Simulation summary

Formula, Space group, Theory, Reflectivity for light of wavelength 450 nm [%], Reflectivity for light of wavelength 550 nm [%], Reflectivity for light of wavelength 633 nm [%], Reflectivity for light of wavelength 650 nm [%]
TaGe2, P4/nmm, r2SCAN, 46, 41, 40, 39
PrCuCd, P6̄2m, r2SCAN, 51, 58, 56, 55
ordered Sr₀.₅Ca₀.₅Zn₂, Imm2, r2SCAN, 63, 65, 64, 62
Mg₂Rh₄Zn₃, C2/m, r2SCAN, 50, 59, 64, 65
cubic Laves phase CaIr₂, -, r2SCAN, 69, 71, 72, 73
BaPd₂BiSb, P2₁/m, r2SCAN+rVV10, 29, 38, 57, 59
Ca₃Y₃Sn₄, Amm2, r2SCAN, 45, 49, 46, 46
SrLaAuSi₃, Fmmm, r2SCAN, 43, 46, 41, 41
NbRuB, P-62m, r2SCAN, 56, 56, 57, 57
Ti3SiCN, P-3m1, r2SCAN, 48, 52, 57, 58
Hf₂Pt₉Cu, P4/mmm, r2SCAN, 60, 61, 61, 60
RaMg₃Pb₂, C2/m, r2SCAN, 56, 56, 54, 54
Nb₂Mn, I4/mmm, r2SCAN, 65, 66, 64, 64
TiNb6Au, Amm2, r2SCAN, 55, 63, 66, 67
Y₄Pd₁₂Si, Im3̄m, r2SCAN, 55, 54, 52, 51
TiNbIrPt, Pmmm, r2SCAN, 57, 59, 56, 56
Ca₂YZn₄Ge₄, Immm, r2SCAN, 48, 45, 43, 42
Ca₅InAl₅, P6̄m2, r2SCAN, 56, 54, 56, 56
Pu₃SnH, Pm3̄m, r2SCAN, 41, 53, 54, 54
Hf5Ru6In, Immm, r2SCAN, 46, 48, 49, 49
Mg₂ZnIn₃, Cm, r2SCAN, 84, 86, 84, 84
YIn₂, Imma, r2SCAN, 58, 56, 52, 51
CaMg9Pd3, C2/m, r2SCAN, 63, 78, 82, 82
Ba₂Au₄ZnSi₃, P4̄m2, r2SCAN, 49, 57, 54, 54
HfTa₂Ga₄, I4/mmm, r2SCAN, 49, 47, 53, 53
VCoAs, F4̄3m, r2SCAN, 51, 48, 46, 46
VCoAl₅, P4/mmm, r2SCAN, 45, 48, 53, 53
SrPt₂Bi₄, P4₂/mnm, r2SCAN+rVV10, 51, 56, 60, 60
ZrTa₁₄W, Cmmm, r2SCAN, 42, 37, 54, 59
SrLa₅Al₃, P6₃/mcm, r2SCAN, 61, 58, 63, 63
Sr2Ag3Zn5, P-4m2, r2SCAN, 72, 78, 80, 79
Tl2InSe3, C2/c, r2SCAN+rVV10, 34, 39, 42, 42